{"compound": "AgCu2", "space_group": "#8", "system": "neutral Cu antisite on the Ag site (site 1 of 3), 36-atom cell", "method": "PBEsol", "density of states within about 0.4 eV of the Fermi level [states/eV per atom]": 0.299}
{"compound": "Ag2AuGaF6", "space_group": "C2/m", "method": "r2SCAN", "volume [Å³ per atom]": 14}